First-principles data

Compound & Symmetry & Functional & Result \\
\hline
FeLa$_4$Sb$_2$Se$_{10}$ & Pbcm, No. 57 & r2SCAN+rVV10 & avg. Bader charge (La) 1.84 e; avg. Bader charge (Fe) 0.91 e; avg. Bader charge (Sb) 0.94 e; avg. Bader charge (Se) -1.02 e \\
Ga1 Li1 Na2 P2 & Cmce & DFT (r2SCAN) & avg. Bader charge (Na) 0.83 e; avg. Bader charge (Li) 0.86 e; avg. Bader charge (Ga) 0.70 e; avg. Bader charge (P) -1.61 e \\
Sr3Y4S8 & C2/m & r2SCAN+rVV10 & avg. Bader charge (Sr) 1.45 e; avg. Bader charge (Y) 1.91 e; avg. Bader charge (S) -1.50 e \\
potassium sodium thallium oxide K$_2$NaTlO$_3$ & P2$_1$/c, No. 14 & DFT (r2SCAN) & avg. Bader charge (K) 0.82 e; avg. Bader charge (Na) 0.86 e; avg. Bader charge (Tl) 1.28 e; avg. Bader charge (O) -1.26 e \\
TlBa$_6$Sb$_2$I$_3$ & C2/m, No. 12 & r2SCAN+rVV10 & avg. Bader charge (Ba) 1.32 e; avg. Bader charge (Tl) -1.60 e; avg. Bader charge (Sb) -1.86 e; avg. Bader charge (I) -0.86 e \\
calcium platinum aluminum oxide Ca$_2$PtAlO$_6$ & P2$_1$/c, No. 14 & DFT (r2SCAN) & avg. Bader charge (Ca) 1.60 e; avg. Bader charge (Pt) 1.78 e; avg. Bader charge (Al) 2.60 e; avg. Bader charge (O) -1.26 e \\
intermetallic Y$_4$Mg$_3$ & I4/mmm, No. 139 & DFT (r2SCAN) & avg. Bader charge (Mg) -0.63 e \\
Ti6AgSn & P-6m2 & DFT (r2SCAN) & avg. Bader charge (Ti) 0.59 e; avg. Bader charge (Ag) -1.71 e; avg. Bader charge (Sn) -1.81 e \\
intermetallic CaAu$_8$Ga$_2$ & C2/m, No. 12 & DFT (r2SCAN) & avg. Bader charge (Ca) 1.43 e; avg. Bader charge (Au) -0.36 e; avg. Bader charge (Ga) 0.73 e \\
copper magnesium oxide Cu$_2$Mg$_{11}$O$_{13}$ & C2/m, No. 12 & DFT (r2SCAN) & avg. Bader charge (Cu) 1.12 e; avg. Bader charge (Mg) 1.74 e; avg. Bader charge (O) -1.65 e \\
intermetallic Y$_3$Rh$_2$Cu & P$\bar{3}$m1, No. 164 & DFT (r2SCAN) & avg. Bader charge (Y) 1.58 e; avg. Bader charge (Rh) -1.83 e; avg. Bader charge (Cu) -1.10 e \\
barium chromium oxide Ba$_3$Cr$_2$O$_8$ & C2, No. 5 & r2SCAN+U & avg. Bader charge (Ba) 1.64 e; avg. Bader charge (Cr) 2.07 e; avg. Bader charge (O) -1.13 e \\
C$_{12}$H$_8$N$_4$S & C2/c, No. 15 & r2SCAN+rVV10 & avg. Bader charge (C) 0.25 e; avg. Bader charge (H) 0.09 e; avg. Bader charge (N) -1.01 e; avg. Bader charge (S) 0.31 e \\
intermetallic HfAu$_2$Zn$_3$ & P6/mmm, No. 191 & DFT (r2SCAN) & avg. Bader charge (Hf) 1.70 e; avg. Bader charge (Au) -1.06 e; avg. Bader charge (Zn) 0.14 e \\
bismuth sulfide Bi$_2$S$_3$ & C2/m, No. 12 & r2SCAN+rVV10 & avg. Bader charge (Bi) 1.37 e; avg. Bader charge (S) -0.91 e \\
intermetallic Y$_6$Ir$_5$Ga$_7$ & P6$_3$/mcm, No. 193 & DFT (r2SCAN) & avg. Bader charge (Y) 1.61 e; avg. Bader charge (Ir) -1.72 e; avg. Bader charge (Ga) -0.15 e \\